- α-gallium(III) nitride, Cu incorporated on the Ga sublattice (Cu_Ga): r²SCAN nearest-neighbour distance d_NN of Cu (neighbour: N), charge +1 1.95 Å, distance of the Cu atom from the lattice site, charge +1 0.01 Å, nearest-neighbour distance d_NN of Cu (neighbour: N), charge 0 1.96 Å, distance of the Cu atom from the lattice site, charge 0 0.05 Å, nearest-neighbour distance d_NN of Cu (neighbour: N), charge -1 1.98 Å, distance of the Cu atom from the lattice site, charge -1 0.03 Å
- anosovite-type tritantalum pentanitride, Cu incorporated on the Ta sublattice (Cu_Ta), on the 8f site with 6 N neighbours at a mean 2.09 Å: HSE nearest-neighbour distance d_NN of Cu (neighbour: N), charge +2 1.81 Å, distance of the Cu atom from the lattice site, charge +2 0.54 Å, nearest-neighbour distance d_NN of Cu (neighbour: N), charge +1 1.85 Å, distance of the Cu atom from the lattice site, charge +1 0.54 Å, nearest-neighbour distance d_NN of Cu (neighbour: N), charge -3 1.96 Å, distance of the Cu atom from the lattice site, charge -3 0.21 Å